First-principles data

Compound, Space group, Functional, Result
Tl4In2Se5, P21/c, HSE06+D3, total magnetic moment per atom 0.00 μ_B/atom
trigonal BaNiC, P-3m1, r2SCAN meta-GGA, calculated VBM–CBM gap 0.00 eV
rhombohedral Ti₇V₆N₁₃, R-3, r2SCAN meta-GGA, mass per unit volume 5.65 g/cc; E_compound − E_competing phases 27 meV/atom; cohesive energy 6.38 eV/atom; Fermi-level density of states 0.27 per eV per atom
monoclinic RbCr₃O₈, C2/m, r2SCAN meta-GGA, formation energy -2.07 eV/atom